Simulation summary

Ga2Cu2Te3S [No. 5] was studied in r2SCAN, where its average bond length from Te to its 4 closest atoms equals 2.608 Å and its average bond length from S to its 4 closest atoms equals 2.320 Å.